Sb substituting for Al (Sb(Al)) in α-Al2O3 (net magnetization 1 μB (q = -1), 0 μB (q = -2)) was studied in DD-r²SCAN + one-dimensional multiphonon theory with HSE06 coupling (remark: such values missed their lab check badly, and real capture can be far faster), where its σn (direct multiphonon, 300 K, q = -1) equals 9.4e-19 cm². A substitutional Se atom neighboring a substitutional As atom (Se(Si)–As(Si)) in diamond cubic Si (net magnetization 0 μB (q = +1), 1 μB (q = 0)) was studied in HISS + one-dimensional multiphonon theory with HSE06 coupling (remark: from an extrapolated curve; other routes probably dominate; such values missed their lab check badly, and real capture can be far faster), where its σn (direct multiphonon, 300 K, q = +1) equals 1.5e-14 cm². Within r²SCAN + one-dimensional multiphonon theory with HSE06 coupling, Y substituting for Hf (Y(Hf)) in HfO2 (Pca2_1, no. 29) (net magnetization 1 μB (q = 0), 0 μB (q = -1)) (remark: the same atoms are lower as another defect; from an extrapolated curve; near or past the s-wave limit, so it only shows fast capture; such values missed their lab check badly, and real capture can be far faster) is found to have a direct multiphonon hole capture cross-section at room temperature, charge state -1 of 2.5e-16 cm². Interstitial Ir in alpha-quartz SiO2 (P3221) (net spin 2 μB at charge +1 and 1 μB at charge 0, in a metastable form at charge +1) was studied in r²SCAN + one-dimensional multiphonon theory with HSE06 coupling (remark: other routes probably dominate; depends on where the coupling is taken; such values missed their lab check badly, and real capture can be far faster), where its σn (direct multiphonon, 300 K, q = +1) equals 1.6e-18 cm². A vacancy on the Zr sublattice (V(Zr)) in monoclinic ZrO2 (M_tot = 1 μ_B at q = -1, M_tot = 0 μ_B at q = -2, metastable state at q = -1) was studied in r²SCAN + one-dimensional multiphonon theory with HSE06 coupling (remark: one charge is never the lowest (negative U); depends on where the coupling is taken; such values missed their lab check badly, and real capture can be far faster), where its σn (direct multiphonon, 300 K, q = -1) equals 2.2e-21 cm². Within DD-r²SCAN + one-dimensional multiphonon theory with HSE06 coupling, a vacancy on the Ga sublattice (V(Ga)) in beta-Ga2O3 (Ga sublattice position coordinated by 4 O atoms, mean separation 1.84 Å, total spin magnetization 2 μB (charge state -1), 1 μB (charge state -2), metastable state of the -2 defect) (remark: one charge is never the lowest (negative U); the host also self-traps holes; from an extrapolated curve; other routes probably dominate; such values missed their lab check badly, and real capture can be far faster) is found to have a direct multiphonon hole capture cross-section at room temperature, charge state -2 of 4.2e-20 cm². A vacancy on the Al sublattice neighboring Y substituting for Al (V(Al)–Y(Al)) in 2H-AlN (M_tot = 2 μ_B at q = -1, M_tot = 1 μ_B at q = -2, metastable state at q = -2) was studied in DD-r²SCAN + one-dimensional multiphonon theory with HSE06 coupling (remark: from an extrapolated curve; other routes probably dominate; such values missed their lab check badly, and real capture can be far faster), where its direct multiphonon hole capture cross-section at room temperature, charge state -2 equals 2.4e-24 cm². Within HISS + one-dimensional multiphonon theory with HSE06 coupling, Cl on C's site next to a vacancy of C in 4H-SiC (P63mc) (on the quasi-cubic site of C and the quasi-cubic site of C, net spin 0 μB at charge +3 and 1 μB at charge +2, in a metastable form at charge +3) (remark: the repulsion is overstated; such values missed their lab check badly, and real capture can be far faster) is found to have a direct multiphonon hole capture cross-section at room temperature, charge state +2 of 2.2e-21 cm². Interstitial Mo (Mo(i)) in hexagonal GaN (M_tot = 0 μ_B at q = +4, M_tot = 1 μ_B at q = +3, metastable state at q = +3) was studied in DD-r²SCAN + one-dimensional multiphonon theory with HSE06 coupling (remark: a lower electronic state was found; the repulsion is overstated; such values missed their lab check badly, and real capture can be far faster), where its direct multiphonon hole capture cross-section at room temperature, charge state +3 equals 2.5e-21 cm². Tc on Ga's site in zinc-blende GaP (F-43m) (net spin 0 μB at charge 0 and 1 μB at charge -1) was studied in DD-r²SCAN + one-dimensional multiphonon theory with HSE06 coupling (remark: from an extrapolated curve; other routes probably dominate; such values missed their lab check badly, and real capture can be far faster), where its σn (direct multiphonon, 300 K, q = 0) equals 2.9e-18 cm². As substituting for Si (As(Si)) in β-Si3N4 (M_tot = 1 μ_B at q = 0, M_tot = 0 μ_B at q = -1, metastable state at q = 0) was studied in HSE06 + one-dimensional multiphonon theory (remark: it has rearranged away from the named sites; one charge is never the lowest (negative U); from an extrapolated curve; other routes probably dominate; near or past the s-wave limit, so it only shows fast capture; such values missed their lab check badly, and real capture can be far faster), where its direct multiphonon hole capture cross-section at room temperature, charge state -1 equals 5.1e-15 cm², its direct multiphonon hole capture cross-section at 150 K, charge state -1 equals 8.7e-15 cm², its direct multiphonon hole capture cross-section at 450 K, charge state -1 equals 4.5e-15 cm², its hole capture coefficient Cp at room temperature by direct multiphonon capture, initial charge state -1 equals 5.9e-08 cm³/s and its local Arrhenius activation energy of the cross-section for capturing a hole at charge -1, near 300 K equals -0.01 eV. A vacancy of O in hexagonal La2O3 (P-3m1) (on the O site with 4 La neighbours at a mean 2.39 Å, net spin 0 μB at charge +2 and 1 μB at charge +1, in a metastable form at charge +1) was studied in HISS + one-dimensional multiphonon theory with HSE06 coupling (remark: from an extrapolated curve; other routes probably dominate; such values missed their lab check badly, and real capture can be far faster), where its σn (direct multiphonon, 300 K, q = +2) equals 6.6e-17 cm². Within DD-r²SCAN + one-dimensional multiphonon theory with HSE06 coupling, Rh on Zn's site in wurtzite ZnO (P63mc) (net spin 1 μB at charge +2 and 2 μB at charge +1) (remark: from an extrapolated curve; such values missed their lab check badly, and real capture can be far faster) is found to have a direct multiphonon hole capture cross-section at room temperature, charge state +1 of 2.3e-17 cm². Within r²SCAN + one-dimensional multiphonon theory with HSE06 coupling, Pt substituting for Hf (Pt(Hf)) in HfZrO4 (Pc, no. 7) (M_tot = 1 μ_B at q = -1, M_tot = 0 μ_B at q = -2, metastable state at q = -2) (remark: such values missed their lab check badly, and real capture can be far faster) is found to have a σn (direct multiphonon, 300 K, q = -1) of 8e-18 cm². Within r²SCAN + one-dimensional multiphonon theory with HSE06 coupling, C on Si's site next to a vacancy of Si in zinc-blende SiGe (F-43m) (an ordered alloy, net spin 1 μB at charge -1 and 0 μB at charge -2) (remark: the spin is unsure; the same atoms are lower as another defect; from an extrapolated curve; other routes probably dominate; such values missed their lab check badly, and real capture can be far faster) is found to have a direct multiphonon hole capture cross-section at room temperature, charge state -2 of 6.3e-21 cm². Within r²SCAN + one-dimensional multiphonon theory with HSE06 coupling, Ni on C's site in C (Fd-3m) (net spin 1 μB at charge +1 and 2 μB at charge 0) (remark: the spin is unsure; the carrier changes its orbital on the way; from an extrapolated curve; other routes probably dominate; such values missed their lab check badly, and real capture can be far faster) is found to have a direct multiphonon hole capture cross-section at room temperature, charge state 0 of 4e-23 cm². Within HSE06 + one-dimensional multiphonon theory, interstitial H neighboring a vacancy on the Ga sublattice (H(i)–V(Ga)) in InGaZnO4 (P2/m, no. 10) (ordered cations, spin moment of 1 μB in the +1 charge state and 0 μB in the 0 charge state) (remark: one charge is never the lowest (negative U); the carrier changes its orbital on the way; from an extrapolated curve; such values missed their lab check badly, and real capture can be far faster) is found to have a direct multiphonon hole capture cross-section at room temperature, charge state 0 of 3.6e-15 cm², a direct multiphonon hole capture cross-section at 150 K, charge state 0 of 5.4e-15 cm², a direct multiphonon hole capture cross-section at 450 K, charge state 0 of 2.6e-15 cm², a hole capture coefficient Cp at room temperature by direct multiphonon capture, initial charge state 0 of 2.9e-08 cm³/s and a local Arrhenius activation energy of the cross-section for capturing a hole at charge 0, near 300 K of -0.02 eV. P on O's site in MgO (Fm-3m) (net spin 2 μB at charge +1 and 1 μB at charge 0) was studied in r²SCAN + one-dimensional multiphonon theory with HSE06 coupling (remark: the carrier changes its orbital on the way; from an extrapolated curve; such values missed their lab check badly, and real capture can be far faster), where its direct multiphonon hole capture cross-section at room temperature, charge state 0 equals 4e-17 cm². Within r²SCAN + one-dimensional multiphonon theory with HSE06 coupling, a vacancy on the O sublattice (V(O)) in Si2N2O (Cmc2_1, no. 36) (net magnetization 0 μB (q = +2), 1 μB (q = +1)) (remark: one charge is never the lowest (negative U); the repulsion is overstated; such values missed their lab check badly, and real capture can be far faster) is found to have a direct multiphonon hole capture cross-section at room temperature, charge state +1 of 1.3e-23 cm². Within HISS + one-dimensional multiphonon theory with HSE06 coupling, P on O's site in bixbyite In2O3 (Ia-3) (net spin 1 μB at charge +4 and 0 μB at charge +3) (remark: it has rearranged away from the named sites; one charge is never the lowest (negative U); one vibration describes it poorly; from an extrapolated curve; near or past the s-wave limit, so it only shows fast capture; such values missed their lab check badly, and real capture can be far faster) is found to have a σn (direct multiphonon, 300 K, q = +4) of 1.8e-14 cm². Rh on Ge's site in diamond-cubic Ge (Fd-3m) (net spin 0 μB at charge +1 and 1 μB at charge 0) was studied in HISS + one-dimensional multiphonon theory with HSE06 coupling (remark: the carrier changes its orbital on the way; from an extrapolated curve; such values missed their lab check badly, and real capture can be far faster), where its direct multiphonon hole capture cross-section at room temperature, charge state 0 equals 9.5e-16 cm².